Q: What does DFT-PBEsol give for a neutral vacant Ta site in AlNi9Ta2 (P4/mmm, tetragonal) (48-atom simulation cell, with respect to the elemental phases)?
A: The formation energy is 1.17 eV.

Q: What does MS-B86bl give for a neutral vacant Mo site in MoSn2 (I4/mcm, tetragonal) (supercell size: 24 atoms, chemical potential limit: Mo-rich) (remark: doubtful: it includes the strain energy of another functional's geometry)?
A: The formation energy is 0.96 eV.

Task: estimate the rVV10 result for a neutral Ti antisite on the Ni site (8-fold site) in Ni2Te3Ti (P2_1/m, monoclinic) (24-atom simulation cell, with respect to the elemental phases).
Answer: formation energy -0.86 eV

Q: What does DFT-PBEsol give for a neutral vacant O site (4-fold site) in CaTiO3 (calcium titanium trioxide) (Imma, orthorhombic) (40-atom simulation cell, with respect to the elemental phases)?
A: The formation energy is 5.59 eV.

Task: estimate the hybrid DFT (HSE06) result for a neutral vacant Sc site in InIr2Sc (P4/mmm, tetragonal) (32-atom simulation cell, with respect to the elemental phases) (remark: doubtful: it includes the strain energy of another functional's geometry).
Answer: formation energy 5.41 eV

Task: estimate the revTPSS result for a neutral vacant O site (next to 2 Nb) in NbO5Ta (Pm, monoclinic) (28-atom simulation cell, with respect to the elemental phases) (remark: doubtful: it includes the strain energy of another functional's geometry).
Answer: formation energy 4.75 eV

Q: What does DFT-PBEsol give for a neutral vacant Ga site (next to 4 Al and 8 Ga) in AlGa6Sn (P4/mmm, tetragonal) (32-atom simulation cell, with respect to the elemental phases) (remark: doubtful)?
A: The formation energy is 0.25 eV.

Q: What does PET-OMat-S (machine-learned potential) give for a neutral vacant C site (site 3 of 3) in C5Ta2W3 (Amm2, orthorhombic) (30-atom simulation cell, with respect to the elemental phases)?
A: The formation energy is 2.43 eV.